## GaSb in F-43m, in shear on (111) along [-1-12], other stresses relaxed
DFT-r2SCAN results
min. Ga-Sb distance at max. stress (neighbors defined at zero strain): 2.61 angstrom
d_max(Ga–Sb) at peak stress over pairs that are neighbors at zero strain: 2.79 angstrom